Calculated properties

SrO [No. 225], (100) cleavage by r2SCAN (remark: this method missed its lab check; leaves out plastic flow and lattice trapping) -> Griffith mode-I fracture toughness (lowest over the crack front's directions) 0.442 MPa m^0.5, Griffith mode-I fracture toughness (highest over the crack front's directions) 0.443 MPa m^0.5